formula & symmetry & case & functional & remark & result & experiment \\
\hline
tungsten arsenide WAs & P4/nmm & - & DFT-PBEsol & - & mean density of states in a window of roughly ±0.2 eV centred on E$_{F}$ 0.446 states/eV per atom; ⟨v$_{F}$⟩ 6.431 10⁵ m/s; Hill-averaged Poisson ratio 0.277; isotropic aggregate V$_{P}$ 4.992 km/s; shear sound speed (polycrystalline) 2.774 km/s; θ$_{D}$^el 369.3 K & - \\
lanthanum lutetium oxide LaLuO$_{3}$ & P3m1 & ε$_{biax}$ = -0.8% in the (11$\bar{2}$0) plane & vdW-DF-C09 & - & computed lowest direct bandgap 4.325 eV & unstrained LaLuO3 (perovskite, Pnma): optical gap 5.6 eV \\
V-Re compound V$_{3}$Re$_{4}$ & R$\bar{3}$ & - & DFT-PBEsol & - & formation energy per atom -0.3 eV per atom & - \\
barium calcium uranium oxide Ba$_{2}$CaUO$_{6}$ & Fm$\bar{3}$m & - & MACE-MPA-0 (machine-learned potential) & - & G$_{H}$ 47.35 GPa; Young's modulus (Voigt–Reuss–Hill average) 122.2 GPa; C$_{11}$ 171.0 GPa; C$_{12}$ 60.14 GPa; C$_{44}$ 42.62 GPa; Hill-averaged Poisson ratio 0.290 & - \\
lutetium molybdenum oxide Lu$_{6}$MoO$_{12}$ & R$\bar{3}$ & in the Sc$_{6}$MoO$_{12}$ lattice & DFT-PBEsol & - & G$_{H}$ 87.33 GPa; Young's modulus (Voigt–Reuss–Hill average) 235.8 GPa; C$_{11}$ 388.6 GPa; C$_{12}$ 243.9 GPa; C$_{13}$ 174.3 GPa & - \\
PbCdSTe & R3m & at 0.5 GPa & DFT-HSE06 & - & unit cell dimension a 4.241 Å; cell length c 41.39 Å; calculated density 7.409 g/cc; average nearest-neighbor distance ⟨d$_{NN}$⟩ 2.940 Å; shortest Cd nearest-neighbour distance 2.802 Å; longest Cd–neighbour distance in the first coordination sphere 3.035 Å & - \\
Os-Ru-Rh compound OsRuRh$_{8}$ & P2/m & (100) biaxial strain, ε$_{∥}$ = -3%, ε$_{⊥}$ = 0 & DFT-r2SCAN & doubtful & strain-induced change in total energy 62.98 meV/atom & - \\
chalcopyrite ZnSiP$_{2}$ & - & (110) biaxial strain, ε$_{∥}$ = -2.4%, ε$_{⊥}$ = 0 & evGW0@r2SCAN & - & computed E$_{g}$ 1.8 eV & ZnSiP2 (chalcopyrite, I-42d): band gap 2.13 eV (300 K, pseudodirect, undoped) \\
Mg$_{6}$S$_{5}$Te & R3 & - & DFT-PBEsol & - & V/N 24 A^3/atom & - \\
calcium strontium uranium oxide Ca$_{2}$SrUO$_{6}$ & R$\bar{3}$ & - & MACE-MPA-0 (machine-learned potential) & - & formation energy per atom -3.3 eV per atom & - \\
Pt2Pd3 & I4/mmm & - & MACE-MPA-0 (machine-learned potential) & - & bulk modulus 192 GPa & - \\
La4SbSe2S & Fmmm & - & DFT-PBEsol & - & V/N 28 A^3/atom & - \\